an O vacancy in a stack of amorphous SiO2 between W(110) electrodes with 1.8 more O per nm², 1.7 Å from the electrode's outer plane at interface 1, at a site bonded to 1 Si + 2 W, 8.8×10¹³ per cm² / GGA-PBEsol (remark: one site in one model) / number of electrons transferred from the defect to the electrode (Bader) 0.39
the reaction CHCHCH* + O* → CHCHC* + OH* on Rh(211) / RPBE//rev-vdW-DF2 (remark: not checked against measurements) / surface reaction energy ΔE, each adsorbate in its own cell -0.72 eV